Crystal; Case; Theory; Remark; Result
gas-phase abstraction pathway from RuOF4 + SiH3 to RuOF3 + SiH3F; -; collision theory for hard spheres 5 Å across; "not checked against measurements; no saddle was found, and the real rate may be far lower"; "log10 rate constant (upper bound, cm3 molecule-1 s-1, 100 °C, high-P limit) -9.4; log10 rate constant (upper bound, cm3 molecule-1 s-1, 200 °C, high-P limit) -9.3; log10 rate constant (upper bound, cm3 molecule-1 s-1, 300 °C, high-P limit) -9.3; log10 rate constant (upper bound, cm3 molecule-1 s-1, 400 °C, high-P limit) -9.2"
P on Si's site with added H near the interface of SiO2 on Si(001); 3.7 Å into the Si from interface 1; r2SCAN; "one site in one model; one charge is only metastable; its depth differs with its charge; the same calculation in HSE06 missed its lab check"; thermodynamic transition level ε(+2/+1) relative to the Si valence band maximum -0.05 eV